Calculated properties

Compound	System	Method	Quadrupole coupling eQVzz/h of ¹¹⁵In [MHz]	Net spin on the atom (in its Voronoi cell) [electrons]
bixbyite In$_{2}$O$_{3}$	Os$_{In}$, charge +1, spin 1, on the In site with 6 O at a mean 2.18 Å, about Ci symmetry, nucleus: In with 6 O at 2.11 to 2.22 Å, 3.83 Å from the atom with the most spin, mean of 2 alike	DD-PBE0 on HSE06 geometries	-140	0.004